First-principles data

Hg2Zn3Se3STe (Pm)
functional: PET-OMAD-S (machine-learned potential)
shear modulus (Hill average): 19.53 GPa
Young's modulus (Hill average): 52.40 GPa
highest zone-centre vibration of the computed cell: 304.6 cm⁻¹
energy of mixing from Hg2Zn3Se4Te and Hg2Zn3S4Te in the R3m structure: 1.993 meV/atom
Poisson's ratio (Hill average): 0.342
longitudinal speed of sound in a polycrystal: 3.526 km/s

As5Cd6K3PRb3 (P31m)
functional: PET-OMat-S (machine-learned potential)
shear modulus (Hill average): 16.03 GPa
Young's modulus (Hill average): 39.59 GPa
highest zone-centre vibration of the computed cell: 269.7 cm⁻¹
energy of mixing from RbKCd2P2 and RbKCd2As2 in the P-3m1 structure: 1.022 meV/atom
Poisson's ratio (Hill average): 0.235
longitudinal speed of sound in a polycrystal: 3.335 km/s